La2Th2GeS5 (Pmn21)
functional: GGA-PBE
formation energy: -1.81 eV/atom

LiBO2 (Pmc21)
functional: r²SCAN
formation energy: -2.49 eV/atom
experiment: LiBO2 (P21/c): formation enthalpy = -246.7 kcal/mol, or -2.674 eV/atom (298 K)

Bi5Ca3Nb (P63/mcm)
functional: r²SCAN
formation energy: -0.55 eV/atom

O5PV (P4/nmm)
functional: r²SCAN+rVV10
formation energy: -2.47 eV/atom
experiment: O5PV (phase not stated): formation enthalpy = -1658.5 kJ/mol, or -2.4556 eV/atom (298 K)

Ba3Fe3O12Y2 (P1)
functional: r²SCAN+U
formation energy: -2.58 eV/atom

LiLuMgO6W (R3)
functional: r²SCAN
formation energy: -2.88 eV/atom

AgO4Pt3 (Pm-3n)
functional: r²SCAN
formation energy: -0.45 eV/atom

ordered Rb0.5Li0.5F (P4/nmm)
functional: r²SCAN
formation energy: -2.90 eV/atom

AuFeMn2Te4 (P2221)
functional: r²SCAN
formation energy: -0.29 eV/atom

Cs2F12Ra2V3 (R-3)
functional: r²SCAN+rVV10
formation energy: -3.39 eV/atom

NiO6Pr2Pt (P21/c)
functional: r²SCAN
formation energy: -2.32 eV/atom

Cs2Pb3S4 (R3)
functional: r²SCAN
formation energy: -0.78 eV/atom

BeTa4N5 (R3m)
functional: r²SCAN
formation energy: -1.25 eV/atom

MnSe4Sn3 (R3)
functional: r²SCAN
formation energy: -0.43 eV/atom

Cl6ReV (P31m)
functional: r²SCAN+rVV10
formation energy: -1.28 eV/atom

Na8Li3Au5O8 (Pm)
functional: r²SCANh
formation energy: -1.21 eV/atom